HSE06 gives the (Ti_Zr + Oᵢ) complex in monoclinic zirconium oxide [P2₁/c, monoclinic] (most stable configuration of each charge state) (remark: not checked against measurements) a lowest principal value of the force dipole tensor at defect charge q = -2, Fermi level at the top of the valence band (positive when it dilates the crystal) of -8.4 eV, an intermediate principal value of the force dipole tensor (elastic dipole, positive for dilation of the crystal) in the -2 charge state, EF at the valence band top of -1.9 eV and a highest principal component of the elastic dipole tensor, P_max (charge state -2, Fermi level at the valence band maximum, positive for expansion of the host) of -0.3 eV.
HSE06 predicts that the (Be_Ga + Fᵢ) complex in alpha-gallium(III) nitride (most stable configuration of each charge state) (remark: not checked against measurements) has a lowest principal value of the force dipole tensor at defect charge q = -1, Fermi level at the top of the valence band (positive when it dilates the crystal) of -2.4 eV, an intermediate principal value of the force dipole tensor (elastic dipole, positive for dilation of the crystal) in the -1 charge state, EF at the valence band top of -0.6 eV and a highest principal component of the elastic dipole tensor, P_max (charge state -1, Fermi level at the valence band maximum, positive for expansion of the host) of 19.4 eV.
HSE06 gives the (Ga_As + Mg_Ga) complex in zinc-blende gallium(III) arsenide (most stable configuration of each charge state) a lowest principal value of the force dipole tensor at defect charge q = -1, Fermi level at the top of the valence band (positive when it dilates the crystal) of -1.7 eV, an intermediate principal value of the force dipole tensor (elastic dipole, positive for dilation of the crystal) in the -1 charge state, EF at the valence band top of 9.1 eV and a highest principal component of the elastic dipole tensor, P_max (charge state -1, Fermi level at the valence band maximum, positive for expansion of the host) of 9.1 eV.
r²SCAN predicts that Zn on Si's site next to interstitial Fe in diamond cubic Si [Fd-3m] (in its lowest form at each charge) has a lowest principal value of the force dipole tensor at defect charge q = -1, Fermi level at the top of the valence band (positive when it dilates the crystal) of 1.3 eV, an intermediate principal value of the force dipole tensor (elastic dipole, positive for dilation of the crystal) in the -1 charge state, EF at the valence band top of 1.3 eV and a highest principal component of the elastic dipole tensor, P_max (charge state -1, Fermi level at the valence band maximum, positive for expansion of the host) of 3.1 eV.
HSE06 predicts that the (V_Cd + V_Te) complex in sphalerite-type cadmium telluride (most stable configuration of each charge state) (remark: not checked against measurements) has a lowest principal value of the force dipole tensor at defect charge q = +2, Fermi level at the top of the valence band (positive when it dilates the crystal) of 4.9 eV, an intermediate principal value of the force dipole tensor (elastic dipole, positive for dilation of the crystal) in the +2 charge state, EF at the valence band top of 6.7 eV and a highest principal component of the elastic dipole tensor, P_max (charge state +2, Fermi level at the valence band maximum, positive for expansion of the host) of 9.8 eV.
r²SCAN gives the (Ta_Hf + Y_Hf) complex in ordered Hf₀.₅Zr₀.₅O₂ [Pc, monoclinic] (alloy with ordered site occupancies, energetically preferred defect structure taken separately for each charge) (remark: not checked against measurements) a P_min (q = 0), lowest principal value of the elastic dipole tensor Pij (P > 0 for expansion) of 2.5 eV, a P2 (q = 0), elastic dipole tensor eigenvalue with P1 ≤ P2 ≤ P3 (positive for expansion) of 5.2 eV and an elastic dipole tensor, max. principal value (q = 0, > 0 for expansion) of 7.3 eV.
DD-r²SCAN predicts that the (C_O + N_O) complex in alpha-aluminium oxide (most stable configuration of each charge state) (remark: not checked against measurements) has a lowest principal value of the force dipole tensor at defect charge q = -1, Fermi level at the top of the valence band (positive when it dilates the crystal) of -3.4 eV, an intermediate principal value of the force dipole tensor (elastic dipole, positive for dilation of the crystal) in the -1 charge state, EF at the valence band top of 19.5 eV and a highest principal component of the elastic dipole tensor, P_max (charge state -1, Fermi level at the valence band maximum, positive for expansion of the host) of 23.8 eV.
r²SCAN gives the (B_Si + Hf_Si) complex in alpha-quartz silicon dioxide [P3₂21, trigonal] (most stable configuration of each charge state) (remark: not checked against measurements) a lowest principal value of the force dipole tensor at defect charge q = -1, Fermi level at the top of the valence band (positive when it dilates the crystal) of -2.7 eV, an intermediate principal value of the force dipole tensor (elastic dipole, positive for dilation of the crystal) in the -1 charge state, EF at the valence band top of 0.8 eV and a highest principal component of the elastic dipole tensor, P_max (charge state -1, Fermi level at the valence band maximum, positive for expansion of the host) of 7.9 eV.
HSE06 gives a defect pair of a phosphorus dopant on a silicon site and a vanadium dopant on a silicon site in 4H-silicon carbide [P6₃mc, hexagonal] (most stable configuration of each charge state) (remark: not checked against measurements) a P_min (q = 0), lowest principal value of the elastic dipole tensor Pij (P > 0 for expansion) of 1.6 eV, a P2 (q = 0), elastic dipole tensor eigenvalue with P1 ≤ P2 ≤ P3 (positive for expansion) of 4.9 eV and an elastic dipole tensor, max. principal value (q = 0, > 0 for expansion) of 7.7 eV.
DD-r²SCAN predicts that Ni_Al in rhombohedral lanthanum aluminum oxide [R3̄c, rhombohedral] (most stable configuration of each charge state) (remark: rough, as the host's stress is far from linear; the supercell may bias an open shell's anisotropy; not checked against measurements) has a P_min (q = 0), lowest principal value of the elastic dipole tensor Pij (P > 0 for expansion) of 0.6 eV, a P2 (q = 0), elastic dipole tensor eigenvalue with P1 ≤ P2 ≤ P3 (positive for expansion) of 2.3 eV and an elastic dipole tensor, max. principal value (q = 0, > 0 for expansion) of 5.5 eV.
DD-r²SCAN predicts that the (Bi_Ge + Bi_Ge) complex in diamond-cubic germanium [Fd3̄m, cubic] (most stable configuration of each charge state) (remark: the pair may not be bound) has a lowest principal value of the force dipole tensor at defect charge q = +2, Fermi level at the top of the valence band (positive when it dilates the crystal) of 15.4 eV, an intermediate principal value of the force dipole tensor (elastic dipole, positive for dilation of the crystal) in the +2 charge state, EF at the valence band top of 17.2 eV and a highest principal component of the elastic dipole tensor, P_max (charge state +2, Fermi level at the valence band maximum, positive for expansion of the host) of 17.2 eV.
HSE06 gives Al on Mg's site next to N on O's site in MgO [Fm-3m] (in its lowest form at each charge) (remark: the pair may not be bound; the supercell may bias an open shell's anisotropy; not checked against measurements) a lowest principal value of the force dipole tensor at defect charge q = +2, Fermi level at the top of the valence band (positive when it dilates the crystal) of 1.8 eV, an intermediate principal value of the force dipole tensor (elastic dipole, positive for dilation of the crystal) in the +2 charge state, EF at the valence band top of 3.4 eV and a highest principal component of the elastic dipole tensor, P_max (charge state +2, Fermi level at the valence band maximum, positive for expansion of the host) of 3.4 eV.